Calculated properties

formula; space group; system; theory; remark; result
gaseous AsHF2; -; name: difluoroarsine; binary-encounter-Bethe (BEB) theory on G0W0 levels//ωB97X-D3(BJ); not checked against measurements; electron energy at the ionization cross section maximum 94 eV
amorphous In-Ga-Zn oxide (In:Ga:Zn = 5:1:3); -; "O atom (bonded to 3 In and 1 Zn; 3.92 Å from the defect) at interstitial H (charge -1; as H on metal; nearest metals Zn at 1.7 Å, In at 1.9 Å, Zn at 2.5 Å, Ga at 2.9 Å and In at 3.2 Å)"; DFT-r2SCAN; "not checked against measurements; a learned potential made the glass; usually not the lowest form at this charge; without the cell's charged background, about 0.2 eV higher per unit of positive charge; with the core hole its sign may differ"; "O 1s binding energy shift in the initial-state approximation, relative to the O mean in the pristine film 0.23 eV; initial-state chemical shift of the O 1s XPS binding energy from the same atom's defect-free value 0.04 eV"
surface step NH3* + O* ⟶ NH2* + OH* on Ni2Al3(10-11) terminated by Al; -; -; RPBE//rev-vdW-DF2; not checked against measurements; ΔE_rxn (species adsorbed separately) -0.28 eV
rock-salt magnesia; -; F_O-F_O complex, charge +1, spin 1/2, about D2h symmetry, nucleus: O with 6 Mg at 2.10 Å, 4.77 Å from the atom with the most spin, mean of 2 alike; DFT-HSE06; this charge is never the stable one; local p-channel spin population (PAW-sphere projection) 0.001 electrons
Ta(NMe2)5 adsorbed on fluorinated bixbyite In2O3(111), with 3.4 bridging F per nm²; -; molecular adsorbate, areal density 0.56 nm⁻²; r²SCAN+rVV10; a bond of the surface opens; "closest bonding distance of adsorbate N to surface In 2.32 Å; closest bonding distance of adsorbate Ta to surface F 2.10 Å; largest Δd(Ta-N) on adsorption 0.356 Å; largest Δd(C-N) on adsorption 0.040 Å"
reaction AlH3(N(CH3)3)* → AlH2(N(CH3)3)* + H* on Al/Ni-terminated NiAl(110) precovered with 3.7 (Cp) per nm²; -; slab cell with a surface area of 1.64 nm²; optB88-vdW//rev-vdW-DF2; "the same calculation in rev-vdW-DF2 missed its lab check on clean surfaces' barriers; the layer rearranges into a higher form than its reference, and a lower one may exist"; "energy barrier for the surface reaction from the adsorbed initial state 0.12 eV; saddle-point energy with respect to the gaseous reactant -1.12 eV"
2H-aluminium nitride; -; Hf_Al-O_N complex, charge -1, spin 1/2, about Cs symmetry, nucleus: Al with 4 N at 1.86 to 1.90 Å, 3.32 Å from the atom with the most spin, mean of 2 alike; DD-PBE0 on HSE06 geometries; the sign means little, as η is near 1; ²⁷Al quadrupolar coupling constant -1.87 MHz
the reaction SiH2F* → SiHF* + H* on Si-terminated ZrSi2(021) (axes c < a < b); -; -; harmonic transition-state theory on rev-vdW-DF2; this method missed its lab check on barriers; "log10 of the forward rate constant in s⁻¹ at 200 °C 7.7; log10 of the forward rate constant in s⁻¹ at 300 °C 8.6; log10 of the forward rate constant in s⁻¹ at 400 °C 9.2; 300 °C reverse rate constant per site at unit coverages, log10(k/s⁻¹) 5.9"
tetragonal (P42/nmc) ZrO2 with Y on 6.25% of the cation sites and Cl on 3.12% of the anion sites; -; stress-free, one quasi-random Zr30Y2O62Cl2 cell; DFT-PBEsol; "the same calculation in r2SCAN+rVV10 missed its lab check; the tetragonal cell is distorted, and is tetragonal only on average; linear only in small fields"; "tr(ε^S)/3 (static, relative) 59.9; lowest principal low-frequency permittivity at constant strain, electronic plus ionic 21.0; middle principal static relative permittivity at fixed strain 63.2; maximum principal static dielectric constant, strain-clamped 95.7"
reaction CuCl* + H* → Cu* + HCl* on Al-terminated θ-CuAl2(001) precovered with 19.2 H per nm²; -; slab cell with a surface area of 1.46 nm²; harmonic transition-state theory on optB88-vdW//rev-vdW-DF2; "the same calculation in rev-vdW-DF2 missed its lab check on clean surfaces' barriers; the surface itself rearranges; the layer rearranges into a higher form than its reference, and a lower one may exist"; "log10 of the forward rate constant in s⁻¹ at 200 °C, per site at unit coverages -11.7; log10 of the forward rate constant in s⁻¹ at 300 °C, per site at unit coverages -7.3; log10 of the forward rate constant in s⁻¹ at 400 °C, per site at unit coverages -4.2; 300 °C reverse rate constant per site at unit coverages, log10(k/s⁻¹) 4.2"
HBr/anatase-TiO2(001) (coverage 3.1 nm⁻², clean starting surface); -; 1.28 nm² slab cell; r²SCAN+rVV10; "a rebuilt layer, which a real surface needn't reach; from a provisional projection; the starting surface has a lower form"; "initial-state average ICOHP of the back bonds to Ti left unbroken, for surface O that gains 1 added H neighbors -7.91 eV; mean ICOHP per intact O–Ti back bond in the modified surface, surface O carrying 1 added H -6.86 eV"
Ti at an Zr site in a-Ru50Zr50; -; mean of the per-site values; DFT-r2SCAN; "not checked against measurements; a learned potential made the glass; only 1 site gave a value; sites were chosen for an easy hop of the host's atom"; "impurity–vacancy binding energy with a neighboring V_Zr (positive values mean attraction) -0.18 eV; jump barrier into an adjacent zirconium vacancy 0.39 eV"
TaSi2; P6222; C trapped at a vacancy of Ta, C next to 4 Si; DFT-r2SCAN; rough, from a coarse k-mesh; relaxation volume -0.6 Å3
baddeleyite (zirconium oxide); -; As_O defect, 3-fold O site, q = +5, relaxed to an off-site As_i–V_O-like geometry, no phonon–carrier scattering, defect density 1e20 cm⁻³, isotropic average; r²SCAN + T-matrix and Boltzmann transport; "this method missed its lab check on dopants that give free carriers; the defect's scattering is probably a little low; the host's anharmonic force constants fit less well than usual"; lattice thermal conductivity at 300 K with defect scattering from force-constant changes only 7.13 W/(m K)
the intermediate in the aqueous cleavage of the Ge-Si bond of Ge(OH)2-Si on an edge of a ten-atom cage cut from silicon and capped with H, as on a (100) face, with Si elsewhere (a cluster model of SiGe) by water; -; "3 further explicit waters, in pure water, direct path with no adduct; at this point: with the bond broken and a new group on the center"; B3LYP-D4/C-PCM; -; Ge-Si bond distance (bond to the leaving group) 3.928 Å
amorphous Ga-Zn oxide (Ga:Zn = 1:2); -; "Ga atom (bonded to 4 O; 3.54 Å from the defect) at an O vacancy holding one H (charge +1; as H on metal; the missing O was bonded to 1 Ga and 3 Zn; nearest metals Zn at 1.8 Å, Zn at 1.9 Å, Zn at 2.8 Å, Ga at 3.0 Å and Zn at 3.2 Å)"; LAK on r²SCAN geometries; "such values missed their lab check; a learned potential made the glass; includes a lasting rearrangement of the glass"; nuclear quadrupole coupling constant C_Q of ⁷¹Ga 9.0 MHz
the reaction CH3OH* → CH3* + OH* on Rh(211) precovered with 1.7 acac per nm²; -; 1.78 nm² cell, acac: acetylacetonate; optB88-vdW//rev-vdW-DF2; not checked against measurements; ΔE_rxn (species adsorbed separately) -0.58 eV
ZB gallium(III) arsenide; -; Si_As-v_As complex, charge -1, spin 1/2, about C1 symmetry, nucleus: Ga with 4 As at 2.45 to 2.46 Å, 4.13 Å from the atom with the most spin; r²SCAN on HSE06 geometries; this charge is never the stable one; net unpaired spin inside the atomic Voronoi polyhedron 0.028 electrons
single Ni interstitial in bond-switching amorphous SiO2 of ordinary density; -; q = -1, midgap Fermi level, mean over the most stable site in each supercell; DD-PBE0 on r²SCAN geometries; "not checked against measurements; the glass is a bond-switching model"; solution energy referenced to the isolated Ni atom 2.15 eV
Hf0.25Zr0.75O2:Al (Pca2₁, 6.25% cation-site substitution, 1.56% of O sites vacant for charge balance); -; all stresses relaxed to zero, one SQS model Zr23Hf7Al2O63, homogeneous (not domain-wall) switching with polar and spacer layers swapped; HSE06 on r²SCAN+rVV10 geometries; -; calculated E_gap (at the transition state) 5.2 eV
oxygen vacancy near the Al2SiO5/GaN(0001) interface; -; 3.0 Å into the amorphous Al2SiO5 from interface 1, the Ga face, (0001), of GaN against Al2SiO5, at a site bonded to 1 Al + 1 Si, Fermi level at the VBM of GaN, against O2 molecules; DFT-HSE06; "one site in one model; not checked against measurements"; "formation energy (q = +1) 4.11 eV; formation energy (q = 0) 5.58 eV"
the gas-phase silylation Ni(acac)2 + SiH2Cl2 → Ni(SiHCl2)(acac) + Hacac; -; Hacac: acetylacetone (enol), acac: acetylacetonate; ωB97X-D3(BJ); a ground state's spin is unsure; "Ni–O interatomic distance for the bond that reacts in the first reactant 1.93 Å; Mayer bond order (MBO) of the reactive Ni–O bond in the first reactant 1.03; atomic charge of Ni in the first reactant from Hirshfeld population analysis 0.42 e"
amorphous InGaZnO4 with 6.9 OH per nm²; -; "Hf atom (in C4H13HfN2O; bonded to O and 2 N, and to 2 O of the surface) of the adsorbed product of the step O-Hf(NMe2)3* + H2O → O-Hf(NMe2)2(OH)* + HNMe2 (earlier: Hf(NMe2)4 binds at O-H and loses NMe2 as HNMe2), coverage 0.86 per nm²"; r²SCAN ΔSCF on r²SCAN+rVV10 geometries; "not checked against measurements; one small patch, and a learned potential made the glass; the surface is metastable, as it has a lower form; the product may have lower forms; less sure for a transition metal in a compound"; "XPS chemical shift of Hf 4f7/2 with respect to Hf bonded to 4 N in TDMAHf vapor 0.49 eV; Hf 4f7/2 ΔBE (initial state) relative to Hf bonded to 4 N in gaseous tetrakis(dimethylamino)hafnium 1.10 eV; final-state (screening) contribution to the Hf 4f7/2 core-level shift relative to Hf bonded to 4 N in gaseous Hf(NMe2)4 -0.61 eV"
S at the (11-23)[1-100] symmetric tilt grain boundary in hcp Ru; -; substituting for Ru, 1.21 solute atoms per nm²; DFT-r2SCAN; -; "shortest S–Ru interatomic distance 2.37 Å; net Bader charge of the S solute atom -0.58 e; GB expansion along the plane normal, referenced to the clean GB -0.03 Å"
H elimination from adsorbed Si3H8 to adsorbed SiH3SiH2SiH2 on Si-terminated PtSi(011) (lattice axes b < a < c) carrying 5.1 F/nm²; -; slab cell with a surface area of 1.58 nm²; harmonic transition-state theory on RPBE//rev-vdW-DF2; "it may split as it lands; the reactant is unbound in this method, so this means little"; "log10 of the forward rate constant in s⁻¹ at 200 °C 4.7; log10 of the forward rate constant in s⁻¹ at 300 °C 6.0; log10 of the forward rate constant in s⁻¹ at 400 °C 6.8"
a bilayer of ZrSSe (S-Zr-Se from the bottom) on SnS2 in AbC AbC stacking; -; sites lettered from the bottom, anions in capitals, strained to a common lattice; HSE06-D3(BJ) on r²SCAN+rVV10 geometries; not checked against measurements; potential step ΔV (upper minus lower vacuum) -1.4 mV
aqueous Ga-Sb scission with HF as the etching species (Ga(OH)2(H2O)-SbH2 cluster for GaSb); -; plus 3 explicit H2O, etchant conc. 1 M, route beginning with attachment of the incoming group to the metal; PBE0-D3(BJ)/SMD//B3LYP-D4; "this method missed its lab check; includes the metal's uptake of water; the metal may hold too few waters"; G_rel of the product complex (25 °C, reference: infinitely separated reactants) -2.0 kJ mol⁻¹
a-InZnO (In:Zn = 1:5); -; O atom (bonded to 2 In and 3 Zn at 1.99 to 2.34 Å), defect-free quenched configuration #5; HSE06 on r²SCAN geometries; "such values missed their lab check; a learned potential made the glass; the sign means little, as η is near 1"; ¹⁷O quadrupolar coupling constant C_Q 1.19 MHz
Cu(CH3CH(CH2)CH3) adsorbed on Al/Cu-terminated η2-CuAl(001) (axes b < c < a); -; -; optB88-vdW//rev-vdW-DF2; the same calculation in rev-vdW-DF2 missed its lab check; ΔE_f (vs. Cu(s), CH4(g), H2(g)) 2.14 eV
α-cristobalite SiO2(101) with 4.9 single silanols per nm², after adding 4.9 HCl per nm²; -; one impact of a neutral 25 eV Ar atom, incident along the normal, on a line that passes 1.69 Å from H 0.7 Å above the top and 1.79 Å from O at the top, slab at 0 K; r²SCAN+rVV10 on r²SCAN geometries; "not checked against measurements; a longer run might end differently; one trajectory, not a mean; too near zero to tell its sign"; residual energy change ΔE (relaxed slab and departed species at rest minus unperturbed slab and free projectile) 0.04 eV
reaction Ir(C2H4)(Cp)* → Ir(Cp)* + C2H4* on Ir(100); -; -; optB88-vdW//rev-vdW-DF2; "the same calculation in rev-vdW-DF2 missed its lab check; an adsorbate's ring lies on the surface, and has nearly left its metal; close to its periodic image, so may depend on the cell's size"; energy barrier for the surface reaction from the adsorbed initial state 1.07 eV
one F atom interacting with a free-standing 1H-WS2 monolayer containing one V_S on its top face; -; site reached on approach from above; RPBE-D3(0) on r²SCAN+rVV10 geometries; -; total magnetization 1 Bohr magnetons